{"compound": "hexagonal Na6CS", "space_group": "P-6m2, no. 187", "method": "DFT (PBE)", "remark": "doubtful: the average over energy may be far from the value at the Fermi level itself, and can even change the other way", "density of states within about 0.2 eV of the Fermi level [states/eV per atom]": 0.224}
{"compound": "ordered GeS1.5Se0.5", "system": "2D sheet", "method": "GLLB-SC", "hole mass (harmonic mean over directions) [m_e]": 0.370}